Calculated properties

Compound; Symmetry; System; Theory; Remark; Result
Mg2AuAg; Fm-3m; (110) surface, 9.2 Å film; PBEsol; -; density of states within about 0.2 eV of the Fermi level 0.379 states/eV per atom
TiVW; P4/nmm; (100)-oriented surface, slab thickness = 6.2 Å; HSE06; -; density of states within about 0.2 eV of the Fermi level 0.790 states/eV per atom
La4AgAl; P4/mmm; (110)-oriented surface, slab thickness = 5.4 Å; PBEsol; -; density of states within about 0.2 eV of the Fermi level 1.159 states/eV per atom
Cu6Zn; R-3; (10-11)-oriented surface, slab thickness = 4.2 Å; r²SCAN; -; density of states within about 0.2 eV of the Fermi level 0.316 states/eV per atom
CaGaAl2; Pnma; (001) surface, 16.9 Å film; PBEsol; doubtful; density of states within about 0.2 eV of the Fermi level 0.373 states/eV per atom
HfZrSi2; P4/mmm; (110)-oriented surface, slab thickness = 5.3 Å; r²SCAN; doubtful; density of states within about 0.2 eV of the Fermi level 0.353 states/eV per atom
LaPdAuSn2; P21/m; -; r²SCAN; -; density of states within about 0.2 eV of the Fermi level 0.403 states/eV per atom
VMoN; P4/nmm; (100)-oriented surface, slab thickness = 5.8 Å; r²SCAN; -; density of states within about 0.2 eV of the Fermi level 0.657 states/eV per atom
Sc3PtZn3Si2; P-62m; (10-10)-oriented surface, slab thickness = 5.6 Å; HSE06; -; density of states within about 0.2 eV of the Fermi level 0.219 states/eV per atom
CrIr2Rh; Ama2; -; r²SCAN-L; -; "density of states within about 0.2 eV of the Fermi level 0.844 states/eV per atom; spin polarisation near the Fermi level 40.13 %; largest spin moment on one atom 1.547 μB"
NbMo4; Fmmm; (010)-oriented surface, slab thickness = 9.0 Å; HISS; -; density of states within about 0.2 eV of the Fermi level 0.655 states/eV per atom
Sc2AsSe; R-3m; (11-20)-oriented surface, slab thickness = 3.8 Å; HISS; -; density of states within about 0.2 eV of the Fermi level 0.563 states/eV per atom
WCo3Al2; P4/mmm; (101)-oriented surface, slab thickness = 7.9 Å; HSE06; -; density of states within about 0.2 eV of the Fermi level 0.264 states/eV per atom
MnPtCuAl; -; (110) film, thickness ~11 Å, In replacing the outermost Al atoms; BEEF-vdW; -; "density of states within about 0.2 eV of the Fermi level 0.466 states/eV per atom; spin polarisation near the Fermi level -18.60 %; largest spin moment on one atom 3.825 μB"
TiCo2Si; -; (110) film, thickness ~8 Å, Ni replacing the outermost Co atoms; SOGGA; -; "density of states within about 0.2 eV of the Fermi level 0.759 states/eV per atom; spin polarisation near the Fermi level 12.20 %"
Y4CS3; I4/mmm; (100)-oriented surface, slab thickness = 10.8 Å; PBEsol; -; density of states within about 0.2 eV of the Fermi level 0.279 states/eV per atom